Computed values

r2SCAN+rVV10 predicts that orthorhombic Li4Ba3Bi4 (space group Immm) has a heat of formation of -0.95 eV atom⁻¹.